DFT (PBEsol) gives the (100) surface of Ba2CaReO6 (I4/m) (5.9 Å film) a calculated band gap E_g of 0.0 eV.

HSE06 hybrid DFT predicts that the (10-10) facet of intermetallic Mn3Rh2Pt (P-3m1) (3.7 Å film) has a calculated band gap E_g of 0.0 eV.

HISS gives the (100) surface of Y2MnAsO8 (I-4m2) (10.6 Å film) a calculated band gap E_g of 3.8 eV.

HSE06 hybrid DFT gives a (100) slab of intermetallic MgHfZn (about 8 Å thick, with Cd for the outermost Mg) a calculated band gap E_g of 0.0 eV.

HISS gives a (11-20) slab of intermetallic IrCo2Ni (about 8 Å thick, with Rh for the outermost Co) a calculated band gap E_g of 0.0 eV.

HSEsol gives intermetallic Ta2Pd4Au3 (C2/m) a calculated band gap E_g of 0.0 eV.

r2SCAN meta-GGA predicts that the (1 0 0) facet of intermetallic LaAgGa2Al (I-4m2) (4.3 Å film) has a calculated band gap E_g of 0.0 eV.

HSE06 hybrid DFT gives ordered In0.5Ga0.5S0.5Se0.5 (P2/m) a calculated band gap E_g of 2.1 eV.

HSE06 hybrid DFT predicts that a (010) slab of ordered Hg0.75Zn0.25S (about 8 Å thick (on the ordered crystal's own axes), with Te for the outermost S) has a calculated band gap E_g of 1.7 eV.

PBEsol+D3(BJ) predicts that a 2D sheet of Bi1 Sb3 Se4 Te2 (Cm) (1 layer) has a calculated band gap E_g of 0.8 eV.

r2SCAN meta-GGA gives double perovskite cesium sodium yttrium chloride a calculated band gap E_g of 5.6 eV.

r2SCAN meta-GGA gives the (11-20) facet of titanium monoselenide (TiSe) (P-6m2) (8.4 Å film) a calculated band gap E_g of 0.0 eV.

HLE17 gives Tl2PdHgCl6 (C2/m) a calculated band gap E_g of 1.8 eV.

HISS gives a (100) film of ZrPd2Al5 (about 10 Å thick (on the ordered crystal's own axes), with In for the outermost Al) a calculated band gap E_g of 0.0 eV.

HSE06 hybrid DFT gives intermetallic CaPd4Ga6 (P-6m2) a calculated band gap E_g of 0.0 eV.

HSE06 hybrid DFT predicts that potassium silver gold arsenide (K3AgAu2As2) (C2/m) has a calculated band gap E_g of 1.6 eV.

HSE06 hybrid DFT predicts that ScAlGa2Nb4O16 (P1) has a calculated band gap E_g of 4.7 eV.

WC gives magnesium niobium nitride (Mg2NbN3) (C2/c) a calculated band gap E_g of 1.3 eV.

HSE06 hybrid DFT predicts that the (10-10) facet of intermetallic Pt2Pd7 (P-62m) (6.6 Å film) has a calculated band gap E_g of 0.0 eV.

HSE06 hybrid DFT predicts that NiGaSn2O6 (R3) has a calculated band gap E_g of 0.0 eV.

HSE06 hybrid DFT predicts that a (010) slab of intermetallic PtAg3 (about 8 Å thick ({110} on the underlying cubic axes), with Cd for the outermost Ag) has a calculated band gap E_g of 0.0 eV.

HSE06+D3(BJ) gives zirconium tin sulfide (ZrSnS4) (Cm) a calculated band gap E_g of 0.9 eV.

r2SCAN meta-GGA gives the (0 1 0) facet of calcium titanium nitride (CaTi2N3) (Immm) (6.2 Å film) a calculated band gap E_g of 0.0 eV.

HSE06 hybrid DFT predicts that the (1 0 0) facet of rhodium(III) oxide(II) (10.8 Å film) has a calculated band gap E_g of 2.1 eV. When bulk Rh2O3 (I, R-3c) is measured, the band gap is 1.4 eV.